Crystal  Case  Method  Remark  Result
Ru adatom on P/Ru(0001) at a precoverage of 5.9 P per nm²  A = 1.02 nm²  rev-vdW-DF2  the surface itself rearranges  Bader charge on the adsorbate (net) 0.11 e; ΔΦ (after minus before adsorption) -0.25 eV; top harmonic vibrational frequency of the adsorbed species 193 cm-1
RuCpEt(CO)2 adsorbed on bare Mo(110)  coverage 0.89 × 10¹⁴ cm⁻², molecular state  r2SCAN+rVV10  -  Bader charge on the adsorbate (net, positive for electron loss) -2.15 e; change in surface work function due to the adsorbate -0.97 eV
TiI4 adsorbed on α-cristobalite SiO2(101) with 4.9 single silanols per nm²  coverage 0.61 per nm², intact  r2SCAN+rVV10  -  Bader charge on the adsorbate (net, positive for electron loss) 0.05 e; VL shift upon adsorption 0.27 eV
adsorbed O₃ on Rh(111) with preadsorbed O at 6.0 atoms/nm²  A = 1.01 nm²  rev-vdW-DF2  an adsorbed state may be short-lived; it may split as it lands  Bader charge on the adsorbate (net) -0.64 e; ΔΦ (after minus before adsorption) 0.15 eV; top harmonic vibrational frequency of the adsorbed species 808 cm-1
NMe3 adsorbed on bare Ir(111)  coverage 0.98 × 10¹⁴ cm⁻², molecular state  r2SCAN+rVV10  -  Bader charge on the adsorbate (net, positive for electron loss) 0.19 e; change in surface work function due to the adsorbate -1.38 eV
SiH₄ on Si(111) terminated by one OH group per surface Si atom  coverage 0.87 × 10¹⁴ cm⁻², molecular state  r2SCAN+rVV10  an idealized termination  Bader charge on the adsorbate (net, positive for electron loss) 0.02 e; VL shift upon adsorption 0.04 eV
SiMe2Cl2 adsorbed on fluorinated α-Al2O3(0001), with 15.3 bridging F per nm²  coverage 0.73 per nm², intact  r2SCAN+rVV10  -  Bader charge on the adsorbate (net, positive for electron loss) 0.02 e; VL shift upon adsorption -0.34 eV